Relaxed structures from a DFT study of a recoiling O atom in InGaZnO4; layered, Ga/Zn-ordered structure, axes b < a < c, bonded to 3 In and 1 Zn, 182-atom cell at 0 K, 51° from pointing at a bonded neighbour, on a line that passes 0.7 Å from the Ga atom 3.8 Å ahead

They can include metastable forms, forms that only their symmetry keeps from distorting, and reference structures, such as a clean host or a free molecule. Many lattices were held, and may come from another functional. Learned potentials proposed many of the starting structures, and made any amorphous part.

A supercell after a recoil (26 Ga, 26 In, 104 O and 26 Zn atoms), relaxed in r2SCAN:
182
Lattice="-9.5233 -3.3002 -8.601 7.7656 -6.6004 -8.5974 3.7603 -9.9006 8.5998" pbc="T T T"
Zn -0.842 -9.87 -15.971
O -3.751 -8.202 -14.113
O -0.869 -9.86 -13.992
In -2.801 -9.86 -13.081
In 0.096 -11.521 -13.033
In 0.1 -8.239 -12.939
O -1.859 -11.515 -11.951
O 0.974 -13.135 -11.879
O 1.065 -9.919 -11.94
O -1.857 -8.261 -11.855
O -4.674 -6.611 -11.941
O 3.929 -8.258 -11.79
Ga -1.872 -11.518 -10.112
Zn -4.744 -6.603 -9.97
Zn 1.001 -16.466 -9.905
Zn 0.992 -13.123 -9.887
Ga 3.911 -11.554 -9.878
Zn 1.005 -9.899 -9.937
Ga 3.905 -8.258 -9.852
Ga -1.79 -8.228 -9.936
Zn 1.035 -6.588 -9.923
Ga -7.581 -4.927 -9.856
O 2.984 -13.196 -9.702
O -2.751 -9.916 -9.662
O 2.98 -9.92 -9.698
O -2.732 -6.57 -9.714
O 3.003 -6.59 -9.663
O 0.004 -14.798 -9.565
O 0.032 -8.237 -9.629
O 5.774 -8.228 -9.555
O -5.719 -4.938 -9.565
O -5.716 -8.262 -9.527
O -0.149 -11.492 -9.435
O 4.014 -14.837 -7.79
O -1.821 -8.238 -7.77
O -1.771 -4.813 -7.838
O 3.898 -11.545 -7.716
O 3.905 -8.251 -7.742
O -7.573 -4.917 -7.719
O 0.943 -16.454 -7.624
O 0.938 -13.143 -7.632
O 6.694 -9.901 -7.605
Zn -2.853 -9.843 -7.568
O 0.91 -9.836 -7.577
O -4.817 -6.589 -7.595
O 0.901 -6.583 -7.583
O 6.704 -6.575 -7.614
Zn -2.836 -6.53 -7.646
Ga 5.773 -8.236 -7.466
Ga 0.028 -14.801 -7.4
Ga 5.751 -11.544 -7.417
O -4.773 -9.86 -7.417
Ga -5.736 -8.22 -7.352
Zn 2.895 -6.591 -7.352
Ga -5.711 -4.929 -7.413
Ga 0.051 -4.892 -7.401
Zn 2.917 -16.504 -7.329
Zn 2.91 -13.196 -7.304
Zn -2.857 -13.139 -7.325
Ga 0.004 -11.491 -7.343
Zn 2.884 -9.884 -7.325
Ga -0.018 -8.209 -7.278
O -1.878 -11.402 -7.036
O -2.408 -6.215 -5.789
O 0.038 -14.821 -5.467
O 5.766 -11.565 -5.481
O 5.753 -8.227 -5.524
O -5.711 -4.966 -5.462
O 0.076 -4.856 -5.466
O 2.894 -16.469 -5.351
O 5.784 -14.834 -5.367
O 0.189 -11.559 -5.417
O 8.624 -9.881 -5.389
O -5.842 -8.239 -5.408
O 2.868 -6.583 -5.366
O -2.934 -13.275 -5.337
O 2.911 -13.212 -5.335
O 2.887 -9.874 -5.343
O -0.03 -8.23 -5.35
O -2.879 -3.227 -5.338
O -3.117 -7.348 -5.239
In -1.839 -11.646 -4.534
In 0.979 -16.481 -4.368
In 6.697 -9.879 -4.449
In 3.845 -8.227 -4.355
In 0.973 -6.548 -4.362
In 3.849 -4.931 -4.378
In 6.729 -16.51 -4.261
In -1.894 -14.864 -4.324
In 3.853 -14.839 -4.264
In 1.02 -13.197 -4.288
In 3.849 -11.522 -4.326
In 9.536 -11.508 -4.299
In -4.964 -9.899 -4.279
In 0.989 -9.869 -4.313
In -1.85 -4.812 -4.295
In -4.784 -3.296 -4.346
In 1.003 -3.247 -4.327
In 6.715 -13.16 -4.245
In -4.89 -6.615 -4.239
In -1.87 -8.196 -3.758
O -0.925 -13.204 -3.366
O -1.004 -10.041 -3.405
O 4.86 -6.578 -3.392
O 4.822 -16.509 -3.316
O 4.815 -13.155 -3.298
O -3.784 -11.46 -3.329
O -6.82 -9.884 -3.287
O 4.854 -9.854 -3.326
O -0.883 -6.421 -3.276
O -3.805 -4.997 -3.256
O -0.894 -3.199 -3.303
O 1.931 -14.85 -3.205
O 7.66 -14.833 -3.178
O 1.955 -11.508 -3.193
O 7.629 -11.457 -3.184
O -4.022 -8.357 -3.174
O 1.926 -8.21 -3.195
O 1.956 -4.921 -3.201
Zn 4.79 -6.558 -1.451
Zn -0.963 -13.183 -1.384
O -1.993 -8.235 -1.428
Ga 1.968 -14.773 -1.275
Zn 4.805 -13.128 -1.312
Ga -3.824 -11.529 -1.325
Ga 1.92 -11.5 -1.258
Zn -0.98 -9.937 -1.31
Zn 4.786 -9.833 -1.332
Ga 1.924 -8.209 -1.252
Zn -0.952 -6.541 -1.252
Ga 1.946 -4.935 -1.259
Zn -0.959 -3.28 -1.329
Ga 7.661 -14.825 -1.241
Ga 7.674 -11.48 -1.238
Ga -3.878 -8.268 -1.226
O -4.743 -13.164 -1.116
O 0.996 -13.142 -1.137
O 6.781 -13.142 -1.069
O 0.98 -9.852 -1.091
O 3.834 -14.815 -1.016
O -1.993 -11.561 -0.967
O 3.779 -11.476 -0.951
O -4.784 -9.929 -1.046
O 6.784 -9.776 -0.967
O 1.012 -6.567 -1.041
O -2.01 -4.911 -0.957
O 1.021 -3.284 -1.043
O 9.521 -14.83 -0.944
O 3.789 -8.161 -0.923
O 7.665 -14.823 0.882
O -3.821 -11.532 0.893
O 1.921 -11.497 0.876
O 7.693 -11.483 0.89
O -1.102 -9.837 0.923
O 1.923 -8.225 0.901
O -1.104 -6.637 0.928
O 1.944 -4.944 0.898
O -1.044 -13.175 1.004
O 4.716 -13.14 0.968
O 4.698 -9.843 1.002
Ga 9.535 -14.813 1.15
Ga -1.982 -11.538 1.199
Ga 3.784 -11.498 1.195
Ga 3.779 -8.207 1.203
Zn 0.919 -3.284 1.219
Zn 0.924 -13.154 1.271
Zn 6.687 -13.145 1.262
Zn 0.893 -9.866 1.271
Zn 0.903 -6.573 1.294
Ga -1.975 -8.241 1.377
O -1.965 -11.525 3.137
O 3.772 -11.507 3.134
O 6.648 -13.176 3.244
O 3.739 -8.225 3.16
O 0.825 -9.868 3.255
O 0.802 -6.566 3.27
In 1.852 -11.491 4.262
In 4.72 -9.883 4.281
In 1.786 -8.229 4.264
O 2.815 -9.848 5.276
O 5.698 -11.527 5.41
Zn 2.787 -9.868 7.258
